DFT results

- [PO<sub>4</sub>]³⁻ anion in water, tetrahedral, singlet: ωB97M-V/SMD//B3LYP-D4 with no outer waters IAO partial charge of P 2.13 e, average net charge per oxo ligand from IAO population analysis -1.28 e